{"compound": "Ti2ZnN", "space_group": "P63/mmc", "system": "Bi substituting for Zn, 1 in 8", "method": "r2SCAN meta-GGA", "ΔE_sub [eV]": -0.3}